Computed values

[revTPSS] AlCdZn (P4mm) (remark: doubtful): average Fermi velocity = 10.51 10⁵ m/s
[DFT-PBE] Li8O6Ta (R-3) (remark: doubtful): electronic DOS in a window of about ±0.4 eV centered on the Fermi energy = 0.287 states/eV per atom
[DFT-PBEsol] Al2GaInOS5 (P1), (001) in-plane biaxial strain of +3%: unit-cell parameter a = 7.524 Å, b-axis length = 7.990 Å, c lattice constant = 7.846 Å, D_calc = 3.520 g/cc, nearest-neighbor distance averaged over all atoms = 2.167 Å, shortest In–neighbor distance in the first coordination shell = 2.087 Å
[DFT-PBE] CoCu2Ni (Pmm2), uniaxial [100] strain of +2%: unit-cell parameter a = 2.565 Å, b-axis length = 3.498 Å, c lattice constant = 10.19 Å, D_calc = 8.889 g/cc, nearest-neighbor distance averaged over all atoms = 2.485 Å, shortest Cu–neighbor distance in the first coordination shell = 2.508 Å
[DFT-PBEsol] Ge2Sn3Si3 (R3m), at 1.5 GPa: relative volume change = -2.253 %
[DFT (r2SCAN)] HfNb3O8 (C222), on the lattice of HfTi3O8: nearest-neighbor distance averaged over all atoms = 1.951 Å, average distance from the Nb site to its 6 nearest neighbors = 1.980 Å
[DFT-PBE] Mg3O4Zn (Cmmm): structural energy difference relative to the Pmmm form = -0.09 meV per atom
[DFT-PBEsol] FeB-type HfSi (Pnma), -1% uniaxial strain along [100]: electronic DOS in a window of about ±0.2 eV centered on the Fermi energy = 0.224 states/eV per atom, ΔE vs. the undeformed cell = 0.998 meV per atom, uniaxial stress σ (positive in tension) = -1.913 GPa
[PBE+D3(BJ)] Mo4S7Se (Cm), (001) in-plane biaxial strain of +0.75%: unit-cell parameter a = 25.14 Å, b-axis length = 3.187 Å, c lattice constant = 5.466 Å, D_calc = 5.345 g/cc, nearest-neighbor distance averaged over all atoms = 2.408 Å, shortest Se–neighbor distance in the first coordination shell = 2.522 Å
[MACE-MPA-0 (machine-learned potential)] AlAuC2Mn6 (P4/mmm): compression modulus = 152 GPa
[DFT-PBEsol] Sr2ZrTiO6 (Amm2): structural energy difference relative to the P4/mmm form = -0.40 meV per atom
[DFT (LDA)] NSc3Se3 (P-62m): electronic DOS in a window of about ±0.2 eV centered on the Fermi energy = 0.077 states/eV per atom
[DFT-PBEsol] Al3C5Nb3 (P6_3/mmc), at the lattice parameters of Hf3Al3C5: electronic DOS in a window of about ±0.4 eV centered on the Fermi energy = 0.331 states/eV per atom
[DFT-PBE] MgO8Ta2Zr (P2): reciprocal of the direction-averaged inverse hole effective mass = 2.198 m_0
[DFT-PBEsol] Sr2TiNbO6 (P4/mmm): C33 = 365.7 GPa, C44 = 87.05 GPa, Poisson's ratio (Hill) = 0.265, v_L (polycrystal) = 7.651 km s⁻¹, polycrystalline transverse sound velocity = 4.326 km s⁻¹, Debye temperature (elastic) = 618.9 K
[hybrid DFT (HSE06)] AlGa2S3Se3Tl3 (Cm): theoretical smallest valence-to-conduction band gap at the same k-point = 0.931 eV